DD-r2SCAN predicts that B_i in m-HfO2 (net magnetization 1 μB (q = -2), 0 μB (q = -3), metastable geometry for q = -2) (remark: one charge is never the lowest (negative U); such barriers missed their lab check, and real ones can be far lower) has a classical capture barrier from the configuration-coordinate curves (electron capture at charge -2) of 0.10 eV and a Marcus capture barrier (electron capture at charge -2) of 0.10 eV.
r²SCAN gives Pd_Si in alpha-quartz SiO2 (net magnetization 2 μB (q = 0), 1 μB (q = -1), metastable geometry for q = 0) (remark: a lower state was found; such barriers missed their lab check, and real ones can be far lower) a classical capture barrier from the configuration-coordinate curves (hole capture at charge -1) of 0.73 eV and a Marcus capture barrier (hole capture at charge -1) of 0.44 eV.